DFT results

At the DFT (PBEsol) level, HfNb2CN2 (P-3m1) shows a length of lattice vector a of 3.149 Å and a c of 7.672 Å. According to DFT (PBEsol), the (11-20) surface of NiCu (P-6m2) (4.9 Å film) has an average nearest-neighbor distance of 2.381 Å, an extent of the slab's atomic coordinates along the surface normal of 3.624 Å and a minimum nearest-neighbour distance of 2.354 Å. At the DFT (PBEsol) level, the NbAsP (100) surface (C2/m) (12.1 Å thick film) shows an E_vac − EF of 4.65 eV. At the RPBE level, the hexagonal antiperovskite Ba3NSb (11-20) surface (11.4 Å thick film) shows a valence band maximum below the vacuum level of 1.24 eV. At the rev-vdW-DF2 level, a sheet of PbSe (Cmcm) (3 layers thick) shows a cleavage energy Ecl of 0.45 J m-2. At the DFT (PBEsol) level, ordered Ga0.25Al0.75P0.25Sb0.75 (Cm) shows a bulk modulus of 59 GPa. According to hybrid DFT (HSE06), a copper-on-magnesium substitution (next to 1 S and 3 Se) in Mg3SSe2 (Imm2) (site fraction 1/15) has a calculated maximum gap around the Fermi energy of 2.202 eV, a calculated HOMO-LUMO energy gap ΔEHL of 1.301 eV and a largest on-site spin moment of 0.460 Bohr magnetons. According to TASK, neutral interstitial bromine in Sr2H2ClBr (P4mm) (24-atom host supercell) has a net spin magnetization integrated over the cell of 1 Bohr magnetons and a largest on-site spin moment of 0.185 Bohr magnetons.